[ωB97M-V/SMD//B3LYP-D4 with no outer waters] [Pt(NH2OH)(OH)(H2O)2]+ in water, square planar, singlet, ligand bound by 1 amine N, protonated at O on N; ligand, in any protonation state: hydroxylamine: WBI of the Pt–N bond to the ligand's amino group = 0.51, Wiberg index W_Pt–OH = 0.54, Pt–O(water) Wiberg bond order = 0.29